PBEsol gives Fe4PtNi3 (space group Cmmm) (remark: doubtful: it includes the strain energy of another functional's geometry) an E_form of -0.07 eV/atom. MACE-MPA-0 (machine-learned potential) predicts that tin nitride (space group P31c) has an E_form of 0.24 eV/atom. LDA gives MnCo2NiB4 (space group Pm) (remark: doubtful: it includes the strain energy of another functional's geometry) an E_form of -0.45 eV/atom. vdW-DF-cx gives TaNbS5 (space group Amm2) an E_form of -0.80 eV/atom. PBE+D3(BJ) predicts that BiSbSeTe2 (space group Pm) has an E_form of -0.22 eV/atom. PBE predicts that PbSi11 (space group P3m1) has an E_form of 0.14 eV/atom. PBEsol+D3 gives AgCu2In (space group P4/mmm) (remark: doubtful: it includes the strain energy of another functional's geometry) an E_form of -0.01 eV/atom. vdW-DF-cx gives ordered Mg0.5Zn0.5O (space group P3m1) an E_form of -2.18 eV/atom. revPBE predicts that ScBiO2S (space group I4mm) has an E_form of -1.88 eV/atom. PBEsol gives Be3Zn3SSe5 (space group P3m1) an E_form of -0.72 eV/atom. PET-OMat-S (machine-learned potential) gives CoPt2Ni9 (space group P4/mmm) an E_form of -0.04 eV/atom. PET-OMat-S (machine-learned potential) predicts that CoCu2Ti (space group P4mm) has an E_form of -0.12 eV/atom.